First-principles data

orthorhombic intermetallic Ti₂RhPd₂ (space group #63) / r²SCAN / imaginary part of the dielectric constant due to interband transitions at 0.5 eV 72 / imaginary part of the dielectric constant due to interband transitions at 0.75 eV 36 / imaginary part of the dielectric constant due to interband transitions at 1 eV 15 / imaginary part of the dielectric constant due to interband transitions at 1.25 eV 11 / imaginary part of the dielectric constant due to interband transitions at 1.5 eV 11 / imaginary part of the dielectric constant due to interband transitions at 2 eV 18
NaCl-type mercury polonide / r²SCAN+rVV10 / imaginary part of the dielectric constant due to interband transitions at 3 eV 8.5 / imaginary part of the dielectric constant due to interband transitions at 5 eV 3.0